Formula & Space group & Method & Remark & Energy of mixing from Nb2CuAl3 and Mo2CuAl3 in the P63/mmc structure [meV/atom] \\
\hline
Al6Cu2Mo3Nb & P3m1, no. 156 & HSE06 hybrid DFT & doubtful: it includes the strain energy of another functional's geometry & -11.93 \\